Calculated properties

[PW6B95-D3(BJ)//ωB97X-D3(BJ)] exchange reaction ZrF4(g) + AlI3(g) → ZrF3I(g) + AlFI2(g) (remark: not checked against measurements): reaction enthalpy ΔH_r (298 K) = 6.3 kJ mol⁻¹
[harmonic transition-state theory on RPBE//rev-vdW-DF2] loss of one H atom from adsorbed CH3CH2CH2 to the surface, forming CH3CHCH2* and H*, on Si-terminated TaSi2(10-12): base-10 logarithm of the forward reaction rate constant in s⁻¹ at 200 °C = 1.2, base-10 logarithm of the forward reaction rate constant in s⁻¹ at 300 °C = 3.2, base-10 logarithm of the forward reaction rate constant in s⁻¹ at 400 °C = 4.6, log₁₀(k_−1/s⁻¹), reverse step, per site with θ = 1 for each reacting adsorbate, T = 300 °C = 7.7
[r²SCAN+rVV10] freestanding HfO2 membrane with (111) faces and 5 cation layers, derived from the polar oIII polymorph (Pca2_1), polar axis along c, 6 H2O adsorbed on each surface per 45 Å² cell (remark: not checked against measurements): bulk-referenced out-of-plane strain between cation planes 1 and 2 (labeled from the face with positive bound polarization charge) = 0.9 %, bulk-referenced out-of-plane strain between cation planes 2 and 3 (labeled from the face with positive bound polarization charge) = 0.8 %, bulk-referenced out-of-plane strain between cation planes 3 and 4 (labeled from the face with positive bound polarization charge) = 0.7 %, bulk-referenced out-of-plane strain between cation planes 4 and 5 (labeled from the face with positive bound polarization charge) = 0.4 %
[LDA on r²SCAN geometries] titanium digermanide (TiGe2) (Fddd, #70), slip along [010] on the (101) plane, interplanar spacing at the slip plane 1.03 Å, lattice parameters b < a < c (remark: not checked against measurements): unstable stacking fault energy γ_usf with in-plane relaxation also allowed = 1872 mJ/m²
[HSE06 ΔSCF on r²SCAN geometries] a-InGaZnO4 (cooling rate 3 K/ps), Ga atom (with a share of the trapped electrons; neighbours O at 1.87, 1.87 and 1.92 Å; nearest metal In at 2.61 Å; 1.47 Å from the defect) at an O vacancy (charge 0; the missing O was bonded to 1 In, 1 Ga and 1 Zn; nearest metals Ga at 1.5 Å, Zn at 1.8 Å, In at 1.8 Å, In at 3.4 Å and Zn at 3.4 Å) (remark: not checked against measurements; a learned potential made the glass): Ga 2p core-level shift (CLS) from the mean Ga binding energy in the pristine film = -0.20 eV
[r2SCAN] cobalt disilicide (CoSi2) (Fm-3m, #225), chlorine incorporated on the silicon sublattice (Cl_Si) (remark: not checked against measurements): formation energy relative to the most stable Cl site in the extreme Co-rich limit, where a native defect has zero formation energy = 0.00 eV, formation energy relative to the most stable Cl site in the extreme Si-rich limit, where a native defect has zero formation energy = 1.20 eV, defect formation energy relative to the lowest-energy Cl site, with chemical potentials halfway between their extremes = 0.49 eV
[harmonic transition-state theory on r²SCAN+rVV10//rev-vdW-DF2] the reaction SiCl2I2* → SiCl2I* + I* on Si-terminated IrSi(011) (axes b < a < c) (remark: the same calculation in rev-vdW-DF2 missed its lab check on barriers; DFT didn't follow the whole path): base-10 logarithm of the forward reaction rate constant in s⁻¹ at 200 °C = 11.0, base-10 logarithm of the forward reaction rate constant in s⁻¹ at 300 °C = 11.3, base-10 logarithm of the forward reaction rate constant in s⁻¹ at 400 °C = 11.5, log₁₀(k_−1/s⁻¹), reverse step, per site with θ = 1 for each reacting adsorbate, T = 300 °C = -6.1, base-10 logarithm of the reactive sticking coefficient at 300 °C = 0.0
[optB88-vdW//rev-vdW-DF2] AlI adsorbed on Al-terminated γ-TiAl(110) (remark: the same calculation in rev-vdW-DF2 missed its lab check on binding energies): ΔG of adsorption at 200 °C and a pressure of 10 Pa, harmonic adsorbate model = -1.16 eV, ΔG of adsorption at 300 °C and a pressure of 10 Pa, harmonic adsorbate model = -0.92 eV, ΔG of adsorption at 400 °C and a pressure of 10 Pa, harmonic adsorbate model = -0.68 eV
[PBEsol (partly with r²SCAN force constants) + T-matrix and Boltzmann transport] cubic diamond (carbon), aluminum interstitial (Al_i), defects of charge -1 at 1×10²⁰ cm⁻³, 300 K, single-mode relaxation time approximation, no scattering by free electrons or holes (remark: the same calculation in r2SCAN missed its lab check on dopants that give free carriers; from a small supercell, whose images affect the defect strongly): frequency below which phonons contribute 50% of κ_L = 4.3 THz, phonon MFP at 50% thermal conductivity accumulation = 2300 nm
[rev-vdW-DF2 on r²SCAN+rVV10 geometries] amorphous Al2O3, one Ar atom, at one cell's bottleneck, in a ring of 5 Al and 5 O atoms, centred 1.9 Å from the nearest atom of the undisturbed glass, closest contact Ar to Al 2.46 Å (remark: not checked against measurements; a learned potential made the glass; bonds of the glass change): gas permeation barrier, taken as the maximum insertion energy along the easiest path through the glass with respect to the free gas = 4.68 eV, activation energy for diffusion, from the most stable site to the top of the easiest path through the glass = 3.49 eV
[HSE06-D3(BJ)//r²SCAN+rVV10] Si(110), with one H on each top Si atom, 1.25 nm² cell: slab E_HOMO (vacuum level = 0) = -5.52 eV, conduction band minimum of the slab relative to vacuum = -3.02 eV
[RPBE ΔSCF on r²SCAN+rVV10 geometries] adsorbate-free Rh (111) facet, C atom (in C5H5; bonded to H and 2 C, and to Rh of the surface; one of 5 alike) of the adsorbed product of the step RuCp2 → Ru(C5H5)* + C5H5*, adsorbate coverage of 1.01 per nm² (remark: not checked against measurements; the product may have lower forms): C 1s core-level shift relative to C bonded to H, 2 C and Ru in gas-phase RuCp2 (adsorbate-free surface's work function added) = -0.82 eV